Compound, Space group, Method, Result
Cu3Ag2Al2, C2/m, DFT (r2SCAN), ε2 at 0.5 eV excluding the intraband (Drude) term 71; ε2 at 0.75 eV excluding the intraband (Drude) term 28; ε2 at 1 eV excluding the intraband (Drude) term 21; ε2 at 1.25 eV excluding the intraband (Drude) term 10; ε2 at 1.5 eV excluding the intraband (Drude) term 11; ε2 at 2 eV excluding the intraband (Drude) term 11
Pd5Sr2Sb2, P4/mmm, DFT (r2SCAN), ε2 at 0.5 eV excluding the intraband (Drude) term 19; ε2 at 0.75 eV excluding the intraband (Drude) term 19; ε2 at 1 eV excluding the intraband (Drude) term 25; ε2 at 1.25 eV excluding the intraband (Drude) term 13; ε2 at 1.5 eV excluding the intraband (Drude) term 7.3; ε2 at 2 eV excluding the intraband (Drude) term 10
Co2YP2, P-3m1, DFT (r2SCAN), ε2 at 0.5 eV excluding the intraband (Drude) term 29; ε2 at 0.75 eV excluding the intraband (Drude) term 23; ε2 at 1 eV excluding the intraband (Drude) term 21; ε2 at 1.25 eV excluding the intraband (Drude) term 14; ε2 at 1.5 eV excluding the intraband (Drude) term 18; ε2 at 2 eV excluding the intraband (Drude) term 14
Cu4Ir2La3, C2/m, DFT (r2SCAN), ε2 at 0.5 eV excluding the intraband (Drude) term 69; ε2 at 0.75 eV excluding the intraband (Drude) term 42; ε2 at 1 eV excluding the intraband (Drude) term 28; ε2 at 1.25 eV excluding the intraband (Drude) term 20; ε2 at 1.5 eV excluding the intraband (Drude) term 20; ε2 at 2 eV excluding the intraband (Drude) term 24
SnZn2AuCa, I4mm, DFT (r2SCAN), ε2 at 3 eV excluding the intraband (Drude) term 12; ε2 at 5 eV excluding the intraband (Drude) term 5.3
Ac3Pt4Si2, C2/m, DFT (r2SCAN), ε2 at 0.5 eV excluding the intraband (Drude) term 66; ε2 at 0.75 eV excluding the intraband (Drude) term 50; ε2 at 1 eV excluding the intraband (Drude) term 37; ε2 at 1.25 eV excluding the intraband (Drude) term 27; ε2 at 1.5 eV excluding the intraband (Drude) term 22; ε2 at 2 eV excluding the intraband (Drude) term 13
IrCaSi2, Cmcm, DFT (r2SCAN), ε2 at 0.5 eV excluding the intraband (Drude) term 39; ε2 at 0.75 eV excluding the intraband (Drude) term 24; ε2 at 1 eV excluding the intraband (Drude) term 23; ε2 at 1.25 eV excluding the intraband (Drude) term 16; ε2 at 1.5 eV excluding the intraband (Drude) term 14; ε2 at 2 eV excluding the intraband (Drude) term 9.2
Sn2MnTa6, P-62m, DFT (r2SCAN), ε2 at 3 eV excluding the intraband (Drude) term 18; ε2 at 5 eV excluding the intraband (Drude) term 13
Y4Se3S, Cmmm, DFT (r2SCAN), ε2 at 0.5 eV excluding the intraband (Drude) term 35; ε2 at 0.75 eV excluding the intraband (Drude) term 38; ε2 at 1 eV excluding the intraband (Drude) term 33; ε2 at 1.25 eV excluding the intraband (Drude) term 18; ε2 at 1.5 eV excluding the intraband (Drude) term 10; ε2 at 2 eV excluding the intraband (Drude) term 4.7
In2MgY2, P4/mbm, DFT (r2SCAN), ε2 at 3 eV excluding the intraband (Drude) term 9.9; ε2 at 5 eV excluding the intraband (Drude) term 7.5
La6NSe3S2, C2/m, r2SCAN+rVV10, ε2 at 3 eV excluding the intraband (Drude) term 2.9; ε2 at 5 eV excluding the intraband (Drude) term 6.1
Sn2Ga2Mg3, C2/m, DFT (r2SCAN), ε2 at 3 eV excluding the intraband (Drude) term 26; ε2 at 5 eV excluding the intraband (Drude) term 3.8
La2MgPt2Al3, Cm, DFT (r2SCAN), ε2 at 3 eV excluding the intraband (Drude) term 9.9; ε2 at 5 eV excluding the intraband (Drude) term 7.1
Ga2AgZr2, P4/mbm, DFT (r2SCAN), ε2 at 3 eV excluding the intraband (Drude) term 13; ε2 at 5 eV excluding the intraband (Drude) term 8.7
Mg3Si2, P43212, DFT (r2SCAN), ε2 at 3 eV excluding the intraband (Drude) term 21; ε2 at 5 eV excluding the intraband (Drude) term 4.8
PdCo4Hf, F-43m, DFT (r2SCAN), ε2 at 0.5 eV excluding the intraband (Drude) term 75; ε2 at 0.75 eV excluding the intraband (Drude) term 59; ε2 at 1 eV excluding the intraband (Drude) term 64; ε2 at 1.25 eV excluding the intraband (Drude) term 47; ε2 at 1.5 eV excluding the intraband (Drude) term 38; ε2 at 2 eV excluding the intraband (Drude) term 18
PdLaLiGe2, I-4m2, DFT (r2SCAN), ε2 at 0.5 eV excluding the intraband (Drude) term 19; ε2 at 0.75 eV excluding the intraband (Drude) term 30; ε2 at 1 eV excluding the intraband (Drude) term 23; ε2 at 1.25 eV excluding the intraband (Drude) term 12; ε2 at 1.5 eV excluding the intraband (Drude) term 12; ε2 at 2 eV excluding the intraband (Drude) term 12
AlAgYLa, F-43m, DFT (r2SCAN), ε2 at 3 eV excluding the intraband (Drude) term 12; ε2 at 5 eV excluding the intraband (Drude) term 7.8
TaNi2Pt, Cmcm, DFT (r2SCAN), ε2 at 3 eV excluding the intraband (Drude) term 26; ε2 at 5 eV excluding the intraband (Drude) term 8.8
Au2Co2Zr5, Cmce, DFT (r2SCAN), ε2 at 3 eV excluding the intraband (Drude) term 18; ε2 at 5 eV excluding the intraband (Drude) term 7.6
BiRh3La, Imma, DFT (r2SCAN), ε2 at 3 eV excluding the intraband (Drude) term 14; ε2 at 5 eV excluding the intraband (Drude) term 8.3
Ir3ZrY2, P63/mmc, DFT (r2SCAN), ε2 at 0.5 eV excluding the intraband (Drude) term 79; ε2 at 0.75 eV excluding the intraband (Drude) term 46; ε2 at 1 eV excluding the intraband (Drude) term 27; ε2 at 1.25 eV excluding the intraband (Drude) term 29; ε2 at 1.5 eV excluding the intraband (Drude) term 28; ε2 at 2 eV excluding the intraband (Drude) term 23
Al3ZnHf3, C2/m, DFT (r2SCAN), ε2 at 3 eV excluding the intraband (Drude) term 15; ε2 at 5 eV excluding the intraband (Drude) term 10
SrLa2Mg, P4mm, DFT (r2SCAN), ε2 at 0.5 eV excluding the intraband (Drude) term 87; ε2 at 0.75 eV excluding the intraband (Drude) term 55; ε2 at 1 eV excluding the intraband (Drude) term 41; ε2 at 1.25 eV excluding the intraband (Drude) term 30; ε2 at 1.5 eV excluding the intraband (Drude) term 24; ε2 at 2 eV excluding the intraband (Drude) term 15
NiMg2Ge2, C2/m, DFT (r2SCAN), ε2 at 3 eV excluding the intraband (Drude) term 19; ε2 at 5 eV excluding the intraband (Drude) term 8.5
AuCoPa, Cmcm, DFT (r2SCAN), ε2 at 0.5 eV excluding the intraband (Drude) term 46; ε2 at 0.75 eV excluding the intraband (Drude) term 37; ε2 at 1 eV excluding the intraband (Drude) term 40; ε2 at 1.25 eV excluding the intraband (Drude) term 26; ε2 at 1.5 eV excluding the intraband (Drude) term 24; ε2 at 2 eV excluding the intraband (Drude) term 23
Ba2Pd2Ga, C2/c, DFT (r2SCAN), ε2 at 0.5 eV excluding the intraband (Drude) term 49; ε2 at 0.75 eV excluding the intraband (Drude) term 46; ε2 at 1 eV excluding the intraband (Drude) term 35; ε2 at 1.25 eV excluding the intraband (Drude) term 26; ε2 at 1.5 eV excluding the intraband (Drude) term 19; ε2 at 2 eV excluding the intraband (Drude) term 15
Sc3Ti2TaN6, C2/m, DFT (r2SCAN), ε2 at 0.5 eV excluding the intraband (Drude) term 37; ε2 at 0.75 eV excluding the intraband (Drude) term 8.1; ε2 at 1 eV excluding the intraband (Drude) term 12; ε2 at 1.25 eV excluding the intraband (Drude) term 13; ε2 at 1.5 eV excluding the intraband (Drude) term 6.1; ε2 at 2 eV excluding the intraband (Drude) term 3.0
GaHf2Ge3, Amm2, DFT (r2SCAN), ε2 at 0.5 eV excluding the intraband (Drude) term 46; ε2 at 0.75 eV excluding the intraband (Drude) term 31; ε2 at 1 eV excluding the intraband (Drude) term 25; ε2 at 1.25 eV excluding the intraband (Drude) term 24; ε2 at 1.5 eV excluding the intraband (Drude) term 29; ε2 at 2 eV excluding the intraband (Drude) term 25
Ti3ZnN, P63/mmc, DFT (r2SCAN), ε2 at 0.5 eV excluding the intraband (Drude) term 21; ε2 at 0.75 eV excluding the intraband (Drude) term 34; ε2 at 1 eV excluding the intraband (Drude) term 33; ε2 at 1.25 eV excluding the intraband (Drude) term 25; ε2 at 1.5 eV excluding the intraband (Drude) term 26; ε2 at 2 eV excluding the intraband (Drude) term 25
Ag5Cu2Ca4, P2/m, DFT (r2SCAN), ε2 at 3 eV excluding the intraband (Drude) term 4.3; ε2 at 5 eV excluding the intraband (Drude) term 3.1
AuPdMgSc, F-43m, DFT (r2SCAN), ε2 at 0.5 eV excluding the intraband (Drude) term 132; ε2 at 0.75 eV excluding the intraband (Drude) term 32; ε2 at 1 eV excluding the intraband (Drude) term 10; ε2 at 1.25 eV excluding the intraband (Drude) term 5.0; ε2 at 1.5 eV excluding the intraband (Drude) term 3.4; ε2 at 2 eV excluding the intraband (Drude) term 4.7